First-principles data

According to r2SCAN+rVV10 with HSE06 band edges + a hydrogenic model with r2SCAN's band mass, Ta at the W position (TaW) in 2H-tungsten diselenide (remark: spin-orbit coupling matters here, and is left out; less sure for a partly filled d or f shell; this method missed its lab check) has a (1−/0) CTL above the VBM of 0.09 eV and a (1−/0) CTL below the CBM of 1.41 eV. According to HSE, S on Si's site in beta-MoSi2 (P6222) (remark: an unsure finite-size correction; a charge may not be stable; this method missed its lab check) has a (0/2+) CTL above the VBM of 0.16 eV and a (0/2+) CTL below the CBM of 0.38 eV. At the DD-RSH-CAM level, Al at the Zr position (AlZr) in ordered Hf0.5Zr0.5O2 (P-1, #2) (chemically ordered alloy) (remark: this method missed its lab check) shows a (1−/1+) CTL above the VBM of 2.02 eV and a (1−/1+) CTL below the CBM of 4.49 eV. According to HSE, Bi at the P position (BiP) in ordered Ga0.25Al0.75P (P-43m, #215) (chemically ordered alloy) (remark: spin-orbit coupling matters here, and is left out) has a (0/1+) CTL above the VBM of 0.19 eV and a (0/1+) CTL below the CBM of 2.12 eV. At the PBEsol on r2SCAN geometries level, atomic Al incorporated interstitially in silicon-rich a-SiN:H ([H] = 13 at.%) (cell average, taking the minimum-energy configuration from each cell) (remark: not checked against measurements; the glass is a bond-switching model; a charge between them is left out, as it didn't stay on the guest; inside a band) shows a (1+/3+) CTL above the VBM of -0.36 eV. According to r2SCAN with HSE06 band edges, Be at the Ta position (BeTa) in B-tantalum pentoxide (remark: a charge may not be stable; the host's gap is unsure; the carriers probably lie mostly on the host's atoms) has a (1+/2+) CTL above the VBM of 1.20 eV, a (1+/2+) CTL below the CBM of 3.54 eV, a (0/1+) CTL above the VBM of 1.43 eV and a (0/1+) CTL below the CBM of 3.31 eV. In the lab, Ge (Fd-3m) shows a defect level above the valence band of 0.2 eV (for Co, acceptor) and a defect level below the conduction band of 0.3 eV (for Co, upper acceptor level, rounded value). At the r2SCAN with HSE06 band edges level, substitutional Co (CoGe) in diamond-cubic germanium (Fd-3m, #227) (remark: an unsure finite-size correction; spin-orbit coupling matters here, and is left out; less sure for a partly filled d or f shell; this method missed its lab check) shows a (1−/0) CTL above the VBM of 0.22 eV and a (1−/0) CTL below the CBM of 0.54 eV. At the HSE level, Pd at the Ga position (PdGa) in wurtzite gallium nitride (M_tot = 3 μ_B at q = 0, M_tot = 2 μ_B at q = -1) shows a (1−/0) CTL above the VBM of 2.02 eV and a (1−/0) CTL below the CBM of 1.19 eV.